Q: What does r²SCAN give for Th2N2Po in I4/mmm?
A: The mean Bader basin volume (Th) is 21.2 Å³, the mean Bader basin volume (N) is 14.3 Å³ and the mean Bader basin volume (Po) is 43.4 Å³.

Q: What does r²SCAN give for CuPd3Se6 in R3 (remark: metallic, and in good metals electrons carry most of the heat)?
A: The bulk over shear modulus is 3.91, the longitudinal sound speed is 4.27 km/s, the transverse sound speed is 1.86 km/s, the mean sound speed is 2.10 km/s, the Debye temperature is 231 K and the minimum lattice thermal conductivity is 0.60 W/(m K).

Task: estimate the r2SCAN+U result for BaZnWF7 in P21/c.
Answer: quadrupole coupling size (Zn) 11.4 MHz, highest NQR line (Zn) 3.33 MHz, field gradient Vzz (W) -4.20 ×10²¹ V/m² and field gradient's asymmetry (W) 0.77

Task: estimate the HSE06 result for rhombohedral LaAgSe2 in R-3m.
Answer: theoretical band gap 2.57 eV